Computed values

Cu3Ir (space group P63/mmc)
functional: PBEsol
density of states within about 0.4 eV of the Fermi level: 0.904 states/eV per atom

Pd4STe (space group P-3m1, No. 164), 2 + 2 superlattice
functional: PBEsol
volume: 17 Å³ per atom

CeSeBr (space group P4/nmm)
functional: WC
magnetic moment: 0.3 μB per atom

Pd2V (space group Immm, No. 71)
functional: r2SCAN
bulk modulus: 213 GPa

CoIrMn2Pt4 (space group P4/mmm, No. 123), 1 + 1 superlattice
functional: PBEsol
magnetic moment: 1.0 μB per atom

MoCoIr2 (space group P4/mmm)
functional: MACE-MPA-0 (machine-learned potential)
formation energy: -0.1 eV per atom

In2O6SbSc (space group R3, No. 146), 1 + 1 superlattice
functional: vdW-DF-cx
volume: 13 Å³ per atom

Cu2Ti (space group P6/mmm, No. 191)
functional: LAK
density of states within about 0.4 eV of the Fermi level: 0.642 states/eV per atom